Simulation summary

OH⁻-induced Ge–Ge cleavage of GeH2(GeH3)-GeH3 in water (cluster model for Ge), 3 extra explicit H2O, [etchant] = 1 M, direct route, no adduct
functional: PBE0-D3(BJ)/SMD//B3LYP-D4
remark: this method missed its lab check; the vibrations don't confirm a saddle
G(TS1) − G(separated reactants) for Ge–O formation, Ge–Ge cleavage and H transfer at 25 °C: 92.1 kJ mol⁻¹

the aqueous oxidation of the Ge-Si bond of Ge(SiH3)(OH)2-SiH3 (a cluster model of SiGe) by H2O2 with F⁻, 3 further explicit waters, etchant at 1 mol/L, its parts already together, multistep oxidation
functional: PBE0-D3(BJ)/SMD//B3LYP-D4
remark: this method missed its lab check; no saddle was found, so a constrained structure stands in for it
activation free energy from the separated reactants to the first transition state (Si–F bond formation) at 25 °C: 38.8 kJ mol⁻¹